First-principles data

Calculations on beryllium telluride (BeTe) (space group P6$_3$/mmc, #194) with HSE06+D3 yield a cell volume per atom of 18.0 Å3/atom.
Calculations on HgZn$_3$Se$_4$ (space group I$\bar{4}$2m, #121) with r²SCAN yield a cell volume per atom of 24.2 Å3/atom.